- RuCl₂ adsorbed on the Ru(0001) surface: rev-vdW-DF2 shortest bond from adsorbate Ru to surface Ru 2.36 Å, minimum bond length from adsorbed-species chlorine to surface ruthenium 2.42 Å, longest intra-adsorbate Ru-Cl bond length 2.32 Å